second transition state in the aqueous cleavage of the In-O bond of In(OH)2(H2O)-OZn(OH)(H2O)2 (a cluster model of an oxide of In, Ga, Zn or Sn, such as IGZO or ITO) by HF, 3 further explicit waters, etchant at 1 mol/L, a path on which the metal first binds the new group; at this point: 2 H transfers / ωB97M-V/SMD//B3LYP-D4 / Wiberg bond index of the In–O bond to the leaving group: 0.26 / IAO partial charge of the central In: 1.59 e / IAO charge on the leaving O: -0.88 e
V_O defect in the interface region of a-HfO₂ on a-InGa₃Zn₂O₈, 0.7 Å into the amorphous InGa3Zn2O8 from interface 1, total charge +1, reaction: H in the O vacancy → the vacancy + H on a nearby anion / DFT (r2SCAN) (remark: one path at one site in one model; not checked against measurements) / forward energy barrier: 0.81 eV / activation energy for the reverse reaction, Ea,r: 1.09 eV / energy change of the reaction (products minus reactants): -0.29 eV
clean NiAl(110), surface Al atom (bonded to 6 Ni and 4 Al, and to Ga of the adsorbate; level with the adsorbate-free surface's top heavy atom) beside reacted GaEt3 (split into C4H10Ga (on Al and Ni) and C2H5 (on Al and Ni)), adsorbate coverage of 1.08 per nm² / r2SCAN ΔSCF on r2SCAN+rVV10 geometries (remark: its lab check passed, but had no case like this; other products may be lower) / binding energy offset of the aluminum 2p3/2 photoemission peak from the substrate's own peak: 0.06 eV / Al 2p3/2 XPS shift due to initial-state effects, measured from the substrate's own peak: 0.28 eV / core-hole screening contribution to the Al 2p3/2 BE shift relative to the substrate signal: -0.22 eV
dried a-SiO₂ with strained, exposed Si atoms and 1.4 free OH groups per nm², O atom (bonded to O and Si of the surface) of adsorbed atomic O, adsorbate coverage of 0.69 per nm² / r2SCAN on r2SCAN+rVV10 geometries (remark: one small patch, and a learned potential made the glass; the surface is metastable, as it has a lower form; a bond of the surface opens; less sure, as electrons probably drifted into a level that the hole pulls down) / Bader charge on core-ionised O, counting the hole's positive charge: -0.43 e / Bader electrons gained by the adsorbate upon core-hole creation (overestimates the charge transfer): 0.64
metallic rhodium in Fm3̄m, no. 225, cleavage fracture on a (111) plane decorated with Li_Rh substitutional defects, 4.0 Li atoms/nm² (1 per 4 primitive surface cells), charge-neutral supercell, cleaved between atomic layers 2.19 Å apart, Li on the relaxed cleavage surface / DFT (r2SCAN) / E_vac − EF (of the face with Li): 4.60 eV
clean RuAl(110), S atom (bonded to 2 Ru and Al of the surface) of reacted COS (split into CO (on Ru) and S (on Al and Ru)), adsorbate coverage of 1.00 per nm² / r2SCAN+rVV10 (remark: other products may be lower) / minimum adsorbate–substrate bond length d(S–Ru): 2.26 angstrom / longest S–Ru bond length to the surface: 2.27 angstrom / adsorbate–substrate bond distance d(S–Al): 2.38 angstrom / height h above the top non-H atom of the adsorbate-free slab: 1.7 angstrom
gaseous PGMEA, name: 1-methoxy-2-propyl acetate / B2GP-PLYP-D3(BJ)//ωB97X-D3(BJ) (remark: not checked against measurements; the ion is at best metastable) / adiabatic electron affinity (anion is a weakly bound complex of fragments): -0.13 eV
interstitial H in amorphous In-Ga-Zn oxide (In:Ga:Zn = 5:1:6), 162-atom sample no. 6, Fermi level at the conduction band minimum, against ½H2 / DFT (r2SCAN) (remark: a learned potential made the glass; not checked against measurements; the trap may ionise in a larger cell; includes a lasting rearrangement of the glass) / minimum formation energy across sites in the -1 charge state (O–H configuration with two electrons trapped nearby): 0.65 eV
the gas-phase dissociative ionization e⁻ + IrCp(CO)(PMe3) → Ir(CO)(PMe3) + Cp⁺ + 2 e⁻ / B2GP-PLYP-D3(BJ)//ωB97X-D3(BJ) (remark: not checked against measurements) / thermochemical threshold at 0 K: 12.45 eV
free-standing brookite TiO₂(001) slab with 6 cation layers, indices based on a 9.2 × 5.4 × 5.1 Å unit cell, bare surfaces / r2SCAN+rVV10 (remark: not checked against measurements) / surface stress component parallel to the 5.44 Å lattice vector (positive = tensile): -0.95 N/m / surface stress σs perpendicular to the 5.44 Å cell vector (negative if compressive): -1.45 N/m / magnitude of the surface shear stress along the 5.44 Å cell edge: 0.02 N/m
InGaZnO₄ in the amorphous state, H atom (of a hydroxyl; nearest O at 0.969 and 2.42 Å; its O has Ga at 2.11 Å (which has 5 O), Zn at 2.11 Å (6 O), In at 2.19 Å (5 O)) at interstitial H (charge +1; as a hydroxyl; nearest metals Ga at 2.6 Å, In at 2.6 Å, Zn at 2.6 Å, Zn at 2.9 Å and Ga at 3.2 Å) / HSE06 on r2SCAN geometries (remark: such values missed their lab check, which had only other elements; a learned potential made the glass; includes a lasting rearrangement of the glass) / ²H C_Q: 0.292 MHz / quadrupolar asymmetry parameter ηQ: 0.04
non-crystalline HfO₂ on top of a single WS₂ monolayer, Hf atom (bonded to 6 O at 1.96 to 2.34 Å; 2.2 Å into the amorphous HfO2 from the interface) in a stack / r2SCAN ΔSCF on HSE06+D3(BJ) geometries (remark: atoms' shifts narrowly missed their lab check; one small model of the interface; the frozen core made Hf's shifts 21% too large in test molecules) / Hf 4f core-level shift with respect to the mean binding energy in the a-HfO₂ interior: -0.22 eV
bare Mo(110), reaction toluidine → C7H8N* + H* (by N-H scission; toluidine = p-toluidine), 1.12 nm² cell / rev-vdW-DF2//r2SCAN+rVV10 (remark: not checked against measurements) / E(adsorbed products) − E(separated reactants), with the surface annealed: -3.45 eV
the gas-phase protolysis Ni(acac)2 + HCl → Ni(acac)Cl + Hacac, Hacac: acetylacetone (enol), acac: acetylacetonate / transition-state theory with Eckart tunneling on PW6B95-D3(BJ)//ωB97X-D3(BJ) (ωB97X-V for some structures) (remark: the same calculation in ωB97M-V missed its lab check on rates; a ground state's spin is unsure; overstated, as the saddle lies below the reactants) / log10(k∞/cm³ molecule⁻¹ s⁻¹) at 100 °C: -12.2 / log10(k∞/cm³ molecule⁻¹ s⁻¹) at 200 °C: -12.4 / log10(k∞/cm³ molecule⁻¹ s⁻¹) at 300 °C: -12.6 / log10(k∞/cm³ molecule⁻¹ s⁻¹) at 400 °C: -12.6
dissociation of gaseous Sn(SiH₃)₂⁻ into Sn(SiH₃) and SiH₃⁻ / ωB97M-V//ωB97X-D3(BJ) (remark: not checked against measurements) / 0 K dissociation energy: 2.67 eV
TiN(111) ending in a complete oxygen layer at the would-be nitrogen sites, with every third O atom bonded to H, bis(cyclopentadienyl)ruthenium adsorbed, 0.93 nm² supercell / RPBE//r2SCAN+rVV10 (remark: not checked against measurements) / non-dissociative adsorption energy (negative if bound): 0.13 eV
gas-phase dissociative electron attachment e⁻ + IrMe(CO)2 → IrMe(CO)⁻ + CO / r2SCAN-D4//ωB97X-D3(BJ) (remark: not checked against measurements) / thermochemical threshold at 0 K: 0.21 eV
a-InGaZnO (In:Ga:Zn = 1:3:2), Zn atom (bonded to 3 O; to 4 O without the defect; 2.65 Å from the defect) at an O vacancy (charge 0; the missing O was bonded to 2 Ga and 1 Zn; nearest metals Ga at 1.5 Å, Ga at 1.8 Å, Zn at 2.7 Å, Ga at 3.4 Å and Zn at 3.5 Å) / DFT (r2SCAN) (remark: not checked against measurements; a learned potential made the glass; with the core hole its sign may differ) / initial-state Zn 1s core-level shift (CLS) from the mean Zn binding energy in the defect-free film: 0.38 eV / ΔEB(Zn 1s, initial state) with respect to the same site in the defect-free cell: 0.70 eV
gaseous GeOI2, name: diiodooxogermanium / binary-encounter-Bethe (BEB) theory on Hartree-Fock orbitals with an ωB97M-V threshold (remark: not checked against measurements) / 70 eV total electron ionisation (EI) cross-section: 13.5 Å² / 100 eV total electron ionisation (EI) cross-section: 12.7 Å² / 200 eV total electron ionisation (EI) cross-section: 9.59 Å² / 500 eV total electron ionisation (EI) cross-section: 5.42 Å² / 1000 eV total electron ionisation (EI) cross-section: 3.23 Å²
NbSi2 in P6222, randomly placed Nb atoms on Si sites, 3.2 per 100 lattice sites, or 5% of the Si sites / LDA on PBEsol geometries / density of states at the Fermi level: 0.41 states/(eV atom)
gaseous PF5, name: phosphorus pentafluoride / ωB97M-V//ωB97X-D3(BJ) / fluorine 2p content of the orbital containing the added electron in the relaxed negative ion: 35 % / phosphorus 3s content of the orbital containing the added electron in the relaxed negative ion: 28 % / phosphorus 3p content of the orbital containing the added electron in the relaxed negative ion: 27 % / excess-electron orbital weight outside the occupied free-atom shells (relaxed anion): 8 % / excess-electron orbital RMS radius (optimised anion): 1.6 angstrom
OH-terminated amorphous HfO₂ (6.7 OH nm⁻²), reaction MeSH → SMe* + H* (by S-H scission; MeSH = methanethiol), 1.19 nm² supercell / optB88-vdW//r2SCAN+rVV10 (remark: r2SCAN+rVV10 missed its lab check on barriers; one patch of a glass that a learned potential made; other bonds change too) / surface reaction barrier starting from the adsorbed state: 0.49 eV / apparent activation energy relative to the separated reactants: -0.39 eV
splitting of surface-bound SiIOCH(CH₂N(CH₃)₂)(CH₃) into surface-bound SiOCH(CH₂N(CH₃)₂)(CH₃) and one iodine adatom on the Ni-terminated (100) face of δ-phase Ni₂Si (unit cell with b < a < c) / r2SCAN+rVV10//rev-vdW-DF2 (remark: the same calculation in rev-vdW-DF2 missed its lab check; the saddle is mainly another motion than the bond's breaking) / Ea from the adsorbed reactant: 0.16 eV
In-substituted wurtzite Ga₀.₇₅Sc₀.₂₅N (4.17% cation-site substitution), zero pressure, one Ga₃₄Sc₁₂In₂N₄₈ SQS / r2SCAN+rVV10 / mean Born effective charge of gallium at right angles to the c axis: 2.70 e / mean Z*zz of Ga (z ∥ c): 2.79 e / mean Born effective charge of scandium at right angles to the c axis: 3.02 e / mean Z*zz of Sc (z ∥ c): 3.30 e / mean Born effective charge of indium at right angles to the c axis: 2.77 e / mean Z*zz of In (z ∥ c): 2.95 e
encounter complex in the gas-phase addition reaction of MoO₂I₂ with CH₃OH yielding MoO(CH₃O)(OH)I₂, spin singlet / PBE0-D3(BJ)//ωB97X-D3(BJ) (remark: not checked against measurements) / H_rel (298 K, separated reactants as zero): -37.8 kJ mol⁻¹
gaseous Htriaz⁺, doublet, rearranged, cation of: 1,3-diisopropyltriazene / ωB97X-D3(BJ) (remark: the ion is at best metastable) / zero-point energy EZP: 5.892 eV
ZB gallium(III) arsenide, As_Ga center, charge +1, spin 1/2, about Td symmetry, nucleus: Ga with 4 As at 2.44 to 2.47 Å, 2.47 Å from the atom with the most spin, mean of 12 alike / hybrid DFT (HSE06) / spin density integrated over the atom's Voronoi cell: 0.006 electrons / PAW-sphere s spin population of the atom: -0.001 electrons / integrated d spin density inside the atomic PAW sphere: 0.003 electrons
ZrF₄ (amorphous), reaction Zr(CH3)* + F* + CH4(g) → Zr(CH3)2* + HF(g) at a top Zr atom (originally bonded to 6 F), 1.39 nm² surface cell / RPBE//r2SCAN+rVV10 (remark: not checked against measurements; one site of one small amorphous model) / ΔE_uptake of the ligand: 2.44 eV
bare Cu(111) surface, surface Cu atom (bonded to 9 Cu, and to Mo of the adsorbate; 0.1 Å below the adsorbate-free surface's top heavy atom; one of 2 alike) beside the adsorbed product of the step MoO2Cl* → MoO2* + Cl* (earlier: MoO2Cl2 dissociates at its bond to Cl), adsorbate coverage of 1.14 per nm² / r2SCAN on r2SCAN+rVV10 geometries (remark: the product may have lower forms) / Bader atomic charge q(Cu) in the electronic ground state: -0.19 e / Bader charge on core-ionised Cu, counting the hole's positive charge: 0.29 e
cubic dysprosium(III) oxide, Clᵢ center / G0W0@r2SCAN + r2SCAN relaxation energies (remark: a lower state may be missing; the guest may have taken a host atom's site; a charge may not be stable; the host's gap may be too narrow; the carriers probably lie mostly on the host's atoms; not converged with the cell's size; not checked against measurements; 4f levels left out) / (0/1+) charge transition level above the VBM: 1.68 eV / (1-/0) charge transition level above the VBM: 1.43 eV
amorphous In-Ga oxide (In:Ga = 3:1), O atom (bonded to 2 In and 1 Ga; 3.83 Å from the defect) at interstitial H (charge +1; as a hydroxyl; nearest metals Ga at 2.3 Å, In at 2.6 Å, In at 2.8 Å, In at 3.0 Å and In at 3.0 Å) / DFT (r2SCAN) (remark: not checked against measurements; a learned potential made the glass; without the cell's charged background, about 0.2 eV higher per unit of positive charge; with the core hole its sign may differ) / initial-state O 1s core-level shift (CLS) from the mean O binding energy in the defect-free film: -0.29 eV / ΔEB(O 1s, initial state) with respect to the same site in the defect-free cell: -0.01 eV
the reaction 2 Al3Ti(s) + AlH(CH3)2(g) → 2 TiC(s) + 7 Al(s) + 7/2 H2(g) / optB88-vdW//rev-vdW-DF2 (remark: this method missed its lab check, putting depositions too far uphill) / reaction energy (electronic): -0.20 eV / Gibbs free energy change at 200 °C for gaseous reactants and products each at 1 bar: -1.85 eV / Gibbs free energy change at 300 °C for gaseous reactants and products each at 1 bar: -2.08 eV / Gibbs free energy change at 400 °C for gaseous reactants and products each at 1 bar: -2.32 eV